Calculated properties

InGaZnO4 quenched into the amorphous state at 3 K ps⁻¹, Zn atom (with a share of the trapped electrons; neighbours O at 1.92, 2.09 and 2.11 Å; nearest metal Ga at 2.44 Å; 1.77 Å from the defect) at an O vacancy (charge 0; the missing O was bonded to 1 Ga and 2 Zn; nearest metals Ga at 1.4 Å, Zn at 1.8 Å, Zn at 1.9 Å, Ga at 2.9 Å and Ga at 3.0 Å) / r2SCAN ΔSCF (remark: not checked against measurements; a learned potential made the glass) / E_B(Zn 2p) − ⟨E_B(Zn 2p, defect-free film)⟩: 0.05 eV